When a (11$\bar{2}$0)-oriented surface of nickeline (NiAs) in P6$_{3}$/mmc (thickness t = 3.6 Å) is calculated with vdW-DF-C09, the electron work function is 4.66 eV.